DFT results

Q: What does optB88-vdW//rev-vdW-DF2 give for the reaction Ru(Me-amd)2(CO)2* → Ru(Me-amd)(CO)2* + Me-amd* on Ru(0001) precovered with 3.8 NH per nm² (1.59 nm² cell, Me-amd: N,N'-dimethylacetamidinate) (remark: the same calculation in rev-vdW-DF2 missed its lab check on clean surfaces' barriers; the barrier may be far too high, as the path may not begin at the reactant's lowest pose; the clean surface was searched harder than the layer; DFT didn't follow the whole path)?
A: The transition-state energy relative to that on the clean surface, both referenced to the gas phase is 1.20 eV.